| compound | space group | case | method | result |
|---|---|---|---|---|
| TiNiAl | Amm2 | +1% uniaxial strain along [010] | DFT (LDA) | longest distance from Ni to its first shell of neighbours 2.827 Å; mean transverse strain -0.204 % |
| Al4P3Sb | R3m | -2% uniaxial strain along [0001] | PET-MAD-S 1.6+D3(BJ) (machine-learned potential) | energy relative to the unstrained cell 3.890 meV/atom; uniaxial stress, positive in tension -2.747 GPa |